Task: estimate the r2SCAN ΔSCF on r2SCAN+rVV10 geometries result for a surface Ni atom (bonded to H and 5 Si, and to Si of the adsorbate; 0.2 Å above the adsorbate-free surface's top heavy atom) beside intact adsorbed SiH3 on bare NiSi(010), in the setting Pnma, whose b is the shortest axis (coverage 0.89 per nm²) (remark: its lab check passed, but had no case like this; the thin slab distorts; the surface is metastable, as it has a lower form; its calibration, in a metal, may not carry over; at best metastable, as a reacted form is lower).
Answer: Ni 2p3/2 BE (vs. E$_{F}$, one-point calibration to experiment) 853.17 eV

Q: What does PBEsol ΔSCF on r2SCAN+rVV10 geometries give for a surface Ni atom (bonded to 6 Al and 3 Ni, and to Ti of the adsorbate; 0.2 Å below the adsorbate-free surface's top heavy atom) beside intact adsorbed TiF4 on bare NiAl(110) (coverage 1.08 per nm²) (remark: its lab check passed, but had no case like this)?
A: The Ni 2p3/2 BE (vs. E$_{F}$, one-point calibration to experiment) is 853.41 eV and the Ni 2p3/2 relative binding energy (substrate line set to zero) is 0.54 eV.